Calculated properties

| Crystal | Space group | Case | Method | Remark | Conduction-band effective mass [m_0] |
|---|---|---|---|---|---|
| CsBiH | No. 12 | - | r²SCAN | doubtful: the gap is so narrow that the bands may be inverted | 0.41 |
| rhombohedral BiFeO3 | R3c | +3.6% shear strain between [1-100] and [11-20] | r²SCAN | - | 3.78 |
| Zr₃Pt₂NiSi₃ | No. 156 | lattice parameters set to Ti₃Pt₂NiSi₃ values | GGA-PBEsol | - | 1.11 |
| BaPb₃O₄ | No. 65 | - | mBEEF | doubtful | 0.19 |
| ordered In₀.₈Al₀.₂P₀.₆Sb₀.₄ | No. 44 | lattice parameters set to Ga₄AlP₃Sb₂ values | GGA-PBEsol | - | 0.34 |
| ordered W₀.₅Mo₀.₅Se₀.₇₅Te₁.₂₅ | No. 156 | biaxially strained by -4.5% in the (0001) plane | rev-vdW-DF2 | doubtful: the gap is so narrow that the bands may be inverted | 0.39 |
| Ga2AlP3 | Cm | at 2 GPa | WC | doubtful | 0.27 |
| KTlC₂O₆ | No. 148 | - | WC | doubtful | 1.03 |
| K2NiF4-type Ca₂GeO₄ | - | biaxially strained by +1.5% in the (001) plane | revTPSS | - | 0.40 |
| Pb₄MgSe₃Te₂ | No. 166 | - | GGA-PBEsol | doubtful: the gap is so narrow that the bands may be inverted | 0.19 |
| C₃H₉Br₂IS | No. 15 | - | GGA-PBEsol | doubtful | 3.42 |
| K2Li2HfS4 | C2/m | - | rev-vdW-DF2 | doubtful | 0.54 |